Calculated properties

[r²SCAN] PdAsS (space group Pmn21): resistivity times mean free path along worst axis = 18.7 ×10⁻¹⁶ Ω m²
[r²SCAN] GaPt4Si3 (space group Pm): resistivity times mean free path along worst axis = 24.1 ×10⁻¹⁶ Ω m²
[r²SCAN] Au3CuSc4 (space group R-3m): resistivity times mean free path along worst axis = 12.6 ×10⁻¹⁶ Ω m²
[r²SCAN] La2Mg3Ag2 (space group C2/m): resistivity times mean free path along worst axis = 32.6 ×10⁻¹⁶ Ω m², spin polarisation of current = 8 %
[r²SCAN] Au4CuPd7 (space group P-1): resistivity times mean free path along worst axis = 17.0 ×10⁻¹⁶ Ω m², spin polarisation of current = 20 %
[r²SCAN] Ti4V3Mn5 (space group Amm2): resistivity times mean free path along worst axis = 28.9 ×10⁻¹⁶ Ω m², spin polarisation of current = -27 %
[r²SCAN] Pd6La2Ge3 (space group P-62m): resistivity times mean free path along worst axis = 22.4 ×10⁻¹⁶ Ω m²
[r²SCAN] Ga3Rh2La3 (space group C2/m): resistivity times mean free path along worst axis = 35.5 ×10⁻¹⁶ Ω m²